First-principles data

- cubic Ag1 In1 S2 (Fd-3m), (311) slab: r2SCAN (remark: may be polar) γ_surf 0.55 J m⁻²
- orthorhombic Cr1 S3 Y1 (Pnma), (121) slab: r2SCAN+rVV10 γ_surf 0.99 J m⁻²
- tetragonal Ba1 K2 Sn1 Te4 (I-42m), (110) slab: r2SCAN+rVV10 γ_surf 0.34 J m⁻²
- rhombohedral As1 F5 (R32), (10-17) slab: r2SCAN+rVV10 γ_surf 0.10 J m⁻²
- cubic Al1 Li1 Mn2 (F-43m), (221) slab: r2SCAN γ_surf 1.55 J m⁻²
- MgScZrN3 (Cmcm), (100) surface: r2SCAN γ_surf 1.31 J m⁻²
- tetragonal As1 Ca4 S4 Sc1 (P4/nmm), (112) slab: r2SCAN γ_surf 0.66 J m⁻²
- Hf4Os3Au (Im-3m), (321) surface: r2SCAN γ_surf 2.28 J m⁻²
- Pd9Pb (Cmmm), (010) surface: r2SCAN γ_surf 1.32 J m⁻²
- trigonal B6 N14 Nb33 (P321), (01-11) slab: r2SCAN γ_surf 2.84 J m⁻²
- monoclinic Ca1 Fe1 Nb1 O6 Sr1 (Cc), (100) slab: r2SCAN γ_surf 1.26 J m⁻²
- rhombohedral Hg1 Ni1 O3 (R-3c), (10-11) slab: r2SCAN (remark: perhaps lowered by a distortion) γ_surf 0.83 J m⁻²
- orthorhombic Cr1 Fe5 N2 Ti6 (Imma), (010) slab: r2SCAN γ_surf 2.60 J m⁻²
- orthorhombic Fe2 Mn1 Pd1 (Immm), (013) slab: r2SCAN γ_surf 1.87 J m⁻²
- Be23Si5N22 (Pm), (100) surface: r2SCAN (remark: may be polar) γ_surf 2.68 J m⁻²
- cubic Co1 Mn1 Te1 (F-43m), (331) slab: r2SCAN γ_surf 1.09 J m⁻²